With r²SCAN, we obtain for CuPd6Sc (Fm-3m, #225) a surface energy of the most stable facet and termination of 1.26 J/m² and a WF of the most easily formed facet in its most stable termination of 5.00 eV.
Calculations on BiLa3O6 (Pbca, #61) (non-spin-polarized) with r²SCAN yield a formation energy of -3.06 eV atom⁻¹.
Calculations on Cu2GeS2Te2Zn (C2, #5) with HSE06 yield a V/N of 23.0 Å³ per atom.
With r²SCAN, we obtain for Hf6N (P-31c, #163) a V/N of 19.6 Å³ per atom.